Calculated properties

WC run on Hf₂ZrC₃ in P3̄m1, #164 finished: electronic DOS in a window of about ±0.2 eV centered on the Fermi energy = 0.142 states/eV per atom